Calculated properties

| crystal | space group | case | theory | result |
|---|---|---|---|---|
| beta-gallium oxide | C2/m, no. 12 | Vac(O)-Sn(Ga), defect charge +1, 3-fold O site (O–Ga 1.84–1.94 Å) and 4-fold Ga site (Ga–O 1.84–1.87 Å) | DFT-r2SCAN | Bader charge of Ga (one atom 3.3 Å from the defect's centre) 1.90 e; Bader charge of O (mean over 2 atoms 3.3 Å from the defect's centre) -1.30 e; Bader charge of O (mean over 2 atoms 4.5 Å from the defect's centre) -1.31 e |
| hexagonal gallium nitride | - | F(i), charge -1, atom: Ga with 4 N at 1.97 to 2.02 Å and 1 F at 1.98 Å, 2.0 Å from the defect | DFT-r2SCAN | Bader charge of Ga (ground state) 1.69 e; change in the Bader charge of Ga (from the perfect crystal) 0.08 e |
| InGaZnO4 | P2/m | Ga on Zn's site next to N on O's site, Ga and Zn ordered in rows, charge 0, on the O site with 2 Ga at 1.89 to 1.90 Å and 2 Zn at 1.99 to 2.34 Å, atom: Ga with 4 O at 1.90 to 2.00 Å and 1 N at 2.00 Å, part of the defect | DFT-r2SCAN | Bader charge of Ga (ground state) 1.90 e; change in the Bader charge of Ga (from the perfect crystal) -0.03 e |
| zinc-blende gallium arsenide | F-43m, no. 216 | C(As), q = -1 | DFT-r2SCAN | Bader charge of Ga (mean over 4 atoms 2.0 Å from the defect's centre) 0.82 e; Bader charge of As (mean over 12 atoms 3.9 Å from the defect's centre) -0.68 e |